DFT results

* gas-phase conversion of SiH(CH₃)₃ to SiHBr(CH₃)₂ via protonolysis by HBr with release of CH₄: transition-state theory with Eckart tunneling on ωB97M-V//ωB97X-D3(BJ) (remark: this method missed its lab check on rates) decadic logarithm of the fraction of reactive collisions in the infinite-pressure limit at 100 °C -23.1, decadic logarithm of the fraction of reactive collisions in the infinite-pressure limit at 200 °C -19.0, decadic logarithm of the fraction of reactive collisions in the infinite-pressure limit at 300 °C -16.3, decadic logarithm of the fraction of reactive collisions in the infinite-pressure limit at 400 °C -14.5
* AlNi [Pm3̄m], randomly distributed substitutional Nb on Al sites, 2.8 per 100 lattice sites, or 6% of the Al sites, begun with parallel moments: r2SCAN on PBEsol geometries (remark: this functional tends to overestimate metals' moments) average local moment magnitude 0.00 μB, maximum magnitude of the on-site magnetic moment 0.34 μB
* clean MgO(100), ordered monolayer of the thiol C4H10S (R-SH → RS* + H*, R = butyl, H* on a surface anion), 4.55 molecules per nm², 2 per cell: optB88-vdW on rev-vdW-DF2 geometries (remark: not checked against measurements; protons moved, so the layer isn't quite the equation's product) monolayer formation energy per molecule from the uncoated substrate and the vapor (negative values favorable) -0.99 eV
* amorphous InGaZnO4 of low density (5.24 g/cm³), O atom (neighbours Ga at 1.84 Å (which has 4 O), Zn at 1.91 Å (4 O), Zn at 1.97 Å (5 O), In at 2.63 Å (4 O); H at 2.05 Å; 2.05 Å from the defect) at an O vacancy with one H 3.1 Å away (charge -1; as H on metal; the missing O was bonded to 1 In, 2 Ga and 1 Zn; the metals nearest to the vacant site are Zn at 1.6 Å, In at 2.0 Å, Ga at 2.3 Å, In at 3.2 Å and Ga at 3.4 Å): r2SCAN ΔSCF (remark: not checked against measurements; a learned potential made the glass; it may ionize in a larger cell; metals trap two of the electrons, and in HSE06 such forms are almost never as stable as charge +1; without the cell's charged background, about 0.2 eV higher per unit of positive charge) O 1s chemical shift in binding energy, referenced to the average of all O sites in the defect-free film -0.47 eV
* In-Ga-O in the amorphous phase (In:Ga at. ratio 1:1), O atom (bonded to 1 In and 2 Ga; 3.69 Å from the defect) at interstitial H (charge -1; as a hydroxyl; nearest metals Ga at 2.3 Å, Ga at 2.5 Å, In at 2.5 Å, In at 3.2 Å and In at 3.2 Å): r2SCAN (remark: not checked against measurements; a learned potential made the glass; metals trap two of the electrons, and in HSE06 such forms are almost never as stable as charge +1; includes a lasting rearrangement of the glass; without the cell's charged background, about 0.2 eV higher per unit of positive charge; with the core hole its sign may differ) initial-state chemical shift of the O 1s binding energy from its mean in the defect-free film 0.12 eV, defect-induced initial-state shift in the O 1s binding energy of the same atom -0.03 eV
* intermediate in the aqueous cleavage of the Si-H bond of SiH3-H by NH2O⁻, 3 further explicit waters, etchant at 1 mol/L, associative path; at this point: adduct: B3LYP-D4/C-PCM silicon–hydrogen separation along the bond to the leaving group 1.502 angstrom, Si–O distance to the incoming group 1.942 angstrom, entering group–reaction centre–leaving group bond angle 88 degrees
* reaction Ir(CH2CHCHCH2)(Cp)* → Ir(cyclo[CCHCHCHCH])(CH2CHCHCH2)* + H* on Ir(211) precovered with 7.7 CO per nm², 1.82 nm² cell: optB88-vdW//rev-vdW-DF2 (remark: the same calculation in rev-vdW-DF2 missed its lab check on clean surfaces' barriers) Ea from the adsorbed reactant 1.18 eV, transition-state energy relative to the gas-phase reactant -1.77 eV, transition-state energy relative to that on the clean surface, both referenced to the gas phase 2.17 eV
* bare WC(0001), ending in W, ordered monolayer of the phosphonic acid C6H7O3P (R-PO(OH)2 → RPO3H* + ½ H2, R = phenyl), 3.42 molecules per nm², 1 per cell: optB88-vdW on rev-vdW-DF2 geometries (remark: this kind of calculation missed its lab check; such changes were mostly too negative; noisy by about 0.05 eV) overlayer-induced change in work function ΔW -2.73 eV
* near-interfacial O_i defect in an a-Hf₀.₅Zr₀.₅O₂/a-SiO₂ stack, 5.8 Å into the amorphous Hf0.5Zr0.5O2 from interface 2, bonded to 2 O at charge +2, bonded to 1 Hf + 2 Zr at charge -2: HISS (remark: one site in one model; a metastable level in HSE06; the defect moves or rebonds away from this site; not converged with the cell's size; its depth differs with its charge; the same calculation in HSE06 missed its lab check) ε(-1/-2) − E_VBM, a-Hf₀.₅Zr₀.₅O₂ 1.68 eV
* H₂ on the clean rutile SnO₂(110) surface, coverage 0.78 per nm², intact: HSE06-D3//r2SCAN+rVV10 (remark: depends on the slab's thickness; at best metastable, as a reacted form is lower in r2SCAN+rVV10) E_ads (negative for stable adsorption) -0.24 eV
* short-circuited TiB₂(0001)/Zn₀.₆₇Mg₀.₃₃O(0001)/TiB₂(0001) capacitor with a wurtzite film and B-terminated electrodes, 8 cation planes thick, ordered alloy with zigzag chains of the rarer cation, AlB2-type TiB2 strained to fit the film, abrupt single-domain model: r2SCAN+rVV10 (remark: the same calculation in HSE06 missed its lab check; the electrode is strained by up to 7.3%; an electrode reconstructed; carriers spilled into the film in r2SCAN+rVV10, so barriers and fields reflect a pinned band edge, not the interface) electron barrier Φe at the interface with negative bound polarization charge -1.11 eV, EC − EF at the interface that the polarisation points towards 1.27 eV, p-type Schottky barrier with polarisation pointing away from the interface 3.22 eV, p-type SBH (polarization into the interface) 0.84 eV
* cleavage of the Si–O bond in the Ti silicate model cluster Si(OH)₃-OTi(OH)₃ by aqueous H₃PO₄, 3 further explicit waters, etchant at 1 mol/L, associative path: ωB97M-V/SMD//B3LYP-D4 (remark: this method missed its lab check; the metal has fewer neighbors than in many solids, so may react far more easily than its film; the metal may hold too few waters; forms with a further bridge, which can be much lower, were left out) overall free-energy barrier ΔG‡ (25 °C, largest climb from the reactants or any earlier minimum) 58.7 kJ mol⁻¹, per-bond log10 TST rate (rate in s⁻¹) for 1 M etchant at T = 25 °C 2.5
* h-BN [P63/mmc], C on B's site next to Mg on B's site, at the measured lattice, charge -1, spin 1/2, about C1 symmetry, nucleus: C with 3 N at 1.33 to 1.43 Å, part of the defect and with the most spin: r2SCAN on HSE06 geometries (remark: this charge is never the stable one; in a test radical the isotropic part was over 25% off the all-electron value) isotropic ¹³C hyperfine coupling constant 124 MHz, b(¹³C) (where A∥ = a + 2b) 58.2 MHz
* amorphous In-Ga-Zn oxide (In:Ga:Zn = 10:1:1), O atom (bonded to 2 In and 1 Ga at 1.84 to 2.15 Å), defect-free, quenched sample 7: r2SCAN (remark: such values missed their lab check; a learned potential made the glass) ¹⁷O quadrupolar coupling constant C_Q 5.01 MHz, η (EFG) 0.59
* interstitial H near the interface of amorphous La2O3 on amorphous HfO2, 5.3 Å into the amorphous La2O3 from interface 2, bonded to 1 La + 1 O at charge +1, bonded to 3 La at charge -1, Fermi level at the VBM of amorphous La2O3, against H2 molecules: HSE06 (remark: one site in one model; includes a wider rearrangement of the stack; not checked against measurements) formation energy, charge state -1 2.80 eV
* Si2N2O [Cmc21], Ni on Si's site, charge 0, spin 2, about C1 symmetry, nucleus: O with 1 Si at 1.60 Å and 1 Ni at 1.77 Å, 1.77 Å from the atom with the most spin: PBEsol on HSE06 geometries Fermi contact hyperfine coupling a_iso of ¹⁷O -16.6 MHz, A_dip(¹⁷O) (A∥ = A_iso + 2A_dip) -3.88 MHz, oxygen-17 quadrupole coupling constant (QCC) -3.50 MHz, local spin population from Voronoi analysis 0.287 electrons
* bare Rh(111), ordered monolayer of the phosphonic acid C6H7O3P (R-PO(OH)2 → RPO3H* + ½ H2, R = phenyl), 3.22 molecules per nm², 1 per cell: rev-vdW-DF2 mean count of surface attachment bonds 2 per molecule, mean bonding distance between oxygen in the molecule and rhodium in the surface 2.12 angstrom
* clean (111) surface of gold, Mo atom (in ClMoO2; bonded to 2 O and Cl, and to 3 Au of the surface) of the adsorbed product of the step MoO2Cl2 → MoO2Cl* + Cl*, coverage 0.86 per nm²: PBEsol ΔSCF on r2SCAN+rVV10 geometries (remark: not checked against measurements; the real surface's full reconstruction is left out; the product may have lower forms; less sure for a transition metal in a compound) EB(Mo 3d5/2) + Φ(adsorbate-free surface) − EB(Mo 3d5/2, Mo bonded to 2 O and 2 Cl in MoO₂Cl₂ gas) -4.13 eV
* unsupported 8-cation-layer (101) slab cleaved from ferroelectric o-ZrO₂ (Pca21), polar axis c, 1×2 cell, with 3 × (F⁻ added on the positive face and O replaced by F on the negative face) per 74 Å² cell: r2SCAN+rVV10 (remark: not checked against measurements) interlayer relaxation between cation layers 1 and 2 relative to the bulk (numbered from the positive polar surface) -9.9 %, interlayer relaxation between cation layers 2 and 3 relative to the bulk (numbered from the positive polar surface) 2.8 %, interlayer relaxation between cation layers 4 and 5 relative to the bulk (numbered from the positive polar surface) 1.2 %, interlayer relaxation between cation layers 5 and 6 relative to the bulk (numbered from the positive polar surface) -3.1 %, interlayer relaxation between cation layers 6 and 7 relative to the bulk (numbered from the positive polar surface) 3.8 %
* In-Zn-O in the amorphous phase (In:Zn at. ratio 1:3), Zn atom (bonded to 4 O; 3.00 Å from the defect) at an O vacancy with one H 3.4 Å away (charge -1; as H on metal; the missing O was bonded to 3 In and 1 Zn; the metals nearest to the vacant site are In at 1.7 Å, Zn at 2.0 Å, Zn at 2.2 Å, Zn at 2.7 Å and Zn at 3.0 Å): r2SCAN (remark: such values missed their lab check; a learned potential made the glass; it may ionize in a larger cell; metals trap two of the electrons, and in HSE06 such forms are almost never as stable as charge +1) C_Q (e²qQ/h) of ⁶⁷Zn -20.4 MHz, η (EFG) 0.69
* diamond cubic Si [Fd3̄m], C_Si–Sb_Si, net spin 0 μB at charge +1 and 1 μB at charge 0: r2SCAN (remark: the pair isn't bound at some charges; from an extrapolated curve; such barriers missed their lab check, and real ones can be far lower) classical barrier to electron trapping by the defect in charge state +1, from configuration-coordinate curves 0.01 eV
* α-quartz SiO₂ [P3₂21], C_Si–S_O, charge -1, spin 1/2, about C1 symmetry, nucleus: Si with 4 O at 1.60 to 1.62 Å, 2.92 Å from the atom with the most spin: HSE06 (remark: a lower, rearranged state exists) local spin population from Voronoi analysis 0.018 electrons, spin-up minus spin-down s occupation in the atom's PAW sphere 0.004 electrons, l = 1 component of the spin population in the atom's PAW sphere 0.006 electrons, Nd↑ − Nd↓ in the atom's PAW sphere 0.004 electrons
* the reaction MoO2F2* → MoO2F* + F* on Mo(110) precovered with 14.3 Al per nm², 1.12 nm² cell: rev-vdW-DF2 molybdenum-fluorine distance in the activated complex (bond being broken) 2.39 angstrom, magnitude of the imaginary frequency at the transition state in the rigid-slab approximation 92 1/cm, net Bader charge of the adsorbate at the transition state -3.77 e, ZPVE correction to the forward barrier height -0.01 eV
* a single Cu adatom at a close-packed step of Nb(110): RPBE (remark: the same calculation in r2SCAN+rVV10 missed its lab check on barriers; the slab's magnetism may be an artefact) Ea for hopping on the upper terrace 0.251 eV, hopping activation energy along the base of the step 0.291 eV, interlayer hopping barrier Ea, upper step edge → lower terrace 0.482 eV, saddle-point energy for hopping down the step relative to the terrace-diffusion saddle point 0.333 eV, energy barrier for an adatom at the upper step edge to descend by exchange with a step-edge atom 0.862 eV, ESB for descent by exchange (descent transition state relative to terrace transition state) 0.712 eV
* bare monoclinic HfO2(001), surface O atom (bonded to 2 Hf, and to Si of the adsorbate; 0.1 Å above the adsorbate-free surface's top heavy atom) beside intact adsorbed Si2H6, coverage 0.95 per nm²: r2SCAN ΔSCF on r2SCAN+rVV10 geometries (remark: its lab check passed, but had no case like this; the surface is metastable, as it has a lower form; at best metastable, as a reacted form is lower; a bond of the surface opens) O 1s binding energy (referenced to the vacuum level of the adsorbate-free surface, calibrated to one measured line) 536.63 eV, O 1s binding energy shift relative to the substrate peak 0.58 eV, initial-state O 1s chemical shift referenced to the substrate signal 0.27 eV, ΔBE_final(O 1s) vs. substrate peak 0.31 eV
* diffusion of the interstitial Cu in bulk rock-salt ZrN: r2SCAN (remark: not checked against measurements) activation energy for migration 0.76 eV
* cobalt substituted for silicon at the (112)[11̄0] symmetrical tilt grain boundary in C11b-structured WSi₂, one solute atom per 0.82 nm²: PBEsol (remark: not checked against measurements; the solute relaxes over 1 Å off that site) solute segregation energy to the energetically preferred site from a substitutional site in bulk WSi₂ (negative if bound) -1.31 eV
* amorphous In-Ga oxide (In:Ga = 2:1), O atom (bonded to 4 In; 2.52 Å from the defect) at interstitial H (charge -1; as H on metal; nearest metals Ga at 1.6 Å, In at 2.1 Å, In at 2.6 Å, In at 3.2 Å and In at 3.5 Å): LAK on r2SCAN geometries (remark: such values missed their lab check; a learned potential made the glass; usually not the lowest form at this charge) ¹⁷O quadrupolar coupling constant C_Q -2.28 MHz
* reaction HfH(NH2)CpCl* → HfHCpCl* + NH2* on Hf/N-terminated HfN(100): harmonic transition-state theory on optB88-vdW//rev-vdW-DF2 (remark: the same calculation in rev-vdW-DF2 missed its lab check on barriers) log10 of the forward rate coefficient in s⁻¹ at 200 °C 3.9, log10 of the forward rate coefficient in s⁻¹ at 300 °C 5.5, log10 of the forward rate coefficient in s⁻¹ at 400 °C 6.6, base-10 logarithm of the per-site reverse rate constant in s⁻¹ at 300 °C and unit coverages 11.4
* clean GaP(110), etch step *GaF2 + F2(g) → *GaF2-F + F (on 1 P), where F is shared with Ga (F2 splitting its F-F bond; once the site has reacted with 2 F2), 1.25 nm² cell: HSE06-D3(BJ)//r2SCAN+rVV10 (remark: not checked against measurements; a surface atom is also pulled from its site) E_rxn (product minus isolated reactants) -5.92 eV
* splitting of surface-bound Si₃H₈ into adsorbed SiH₃SiHSiH₃ and one hydrogen adatom on the silicon-terminated (110) face of Mo₃Si precovered with 17.0 oxygen atoms per square nanometer, 1.35 nm² cell: harmonic transition-state theory on r2SCAN+rVV10//rev-vdW-DF2 (remark: the same calculation in rev-vdW-DF2 missed its lab check on clean surfaces' barriers; the layer has a lower arrangement that the search missed; the saddle has no imaginary mode on a rigid slab; the surface itself rearranges; counts from the reactant's rearranged layer; the top may be too high, as its layer is in a higher form than the reactant's; the search may have missed a lower arrangement of the layer; may include a further rebuilding of the surface; may be too fast, as any rise to the separated fragments isn't counted) log10 γ (reaction probability per gas-phase collision with the surface, no blocking by the layer, 300 °C) -11.6
* amorphous oxide with a metal composition of In:Ga:Zn = 5:1:6, O atom (bonded to 1 In and 3 Zn; 3.50 Å from the defect) at an O vacancy holding two H (charge +2; as one H on metal and a hydroxyl; the missing O was bonded to 2 In and 1 Ga; nearest metals Ga at 1.8 Å, In at 2.3 Å, In at 2.4 Å, Zn at 3.4 Å and Zn at 3.7 Å): r2SCAN (remark: such values missed their lab check; a learned potential made the glass) ¹⁷O quadrupolar coupling constant C_Q 3.36 MHz, η (EFG) 0.78